{"compound": "H-decorated V_O near the interface between the (001) face of monoclinic HfO2 and amorphous SiO2", "system": "0.5 Å into the monoclinic HfO2 from interface 2", "method": "hybrid DFT (HSE06)", "remark": "one site in one model; not checked against measurements", "binding energy (positive if bound) relative to interstitial H 3.2 Å into the amorphous SiO2 (Fermi level at the CBM of monoclinic HfO2) [eV]": 1.16}